First-principles data

compound, symmetry, theory, remark, result
"interface of Mg0.0625Zn0.9375Se with AlP, pseudomorphic on GaAs0.4375P0.5625(110)", -, HSE06 + SOC, -, valence band offset (Mg0.0625Zn0.9375Se relative to AlP) 0.0368 eV; computed energy gap of Mg0.0625Zn0.9375Se 2.37 eV; computed energy gap of AlP 2.18 eV
a-ZrO2–PtY interface, -, r2SCAN meta-GGA, a learned potential made the glass, "Φm,vac (separated metal slab) 3.08 eV; unrelaxed work of separation 3.07 J/m^2"
Fm-3m BaF2(111) on P4/nmm SnO(001), -, r2SCAN+rVV10, -, W_sep 0.250 J/m^2; shortest nearest-neighbour distance across the interface 3.52 angstrom; dipole-induced potential shift at the interface -0.0410 eV
a-Al2O3–Rh3Hf interface, -, r2SCAN meta-GGA, a learned potential made the glass, "Φm,vac (separated metal slab) 4.22 eV; unrelaxed work of separation 1.88 J/m^2"
Ba3LaN2Br, R3m, r2SCAN+rVV10, the crystal is unstable, exothermicity of the reaction with Mg(s) 0.66 eV per Mg atom
Sc2Bi, P4/nmm, r2SCAN+rVV10, the magnetic order is undecided, net magnetization 0.15 Bohr magnetons per atom
Pd/InGaAs2 (001), -, r2SCAN with HSE06 band edges, this method failed a lab check: a barrier's change between two contacts on one III–V crystal; this method failed a lab check: a barrier's change between two nitrides or other such compounds on Si or Ge, n-type barrier height -0.0347 eV; p-type barrier height 0.554 eV
perovskite SrTaO2N(111) slab, I4/mcm, r2SCAN meta-GGA, -, ionization potential 4.97 eV
TiN (001)/Ta2O5 (100) (B-type pentoxide type), -, r2SCAN+rVV10, this method failed a lab check: a work of adhesion's change between two substrates, W_sep 1.04 J/m^2; work of adhesion (capped at twice the metal surface energy) 1.04 J/m^2; Young's contact angle 115 °
In3ClF2, P4/nmm, r2SCAN+rVV10, -, volume 22.3 Å³/atom
Hg0.6875Cd0.3125Te/Hg0.125Zn0.375Cd0.5Te on CdTe(110), -, HSE06 + SOC, -, conduction band offset (Hg0.125Zn0.375Cd0.5Te relative to Hg0.6875Cd0.3125Te) 0.670 eV; valence band offset (Hg0.6875Cd0.3125Te relative to Hg0.125Zn0.375Cd0.5Te) 0.209 eV; computed energy gap of Hg0.6875Cd0.3125Te 0.107 eV; computed energy gap of Hg0.125Zn0.375Cd0.5Te 0.986 eV
hexagonal MnSb (10-10) deposited on cubic CaS (100), -, r2SCAN+rVV10, this method failed a lab check: work of separation, W_sep 0.275 J/m^2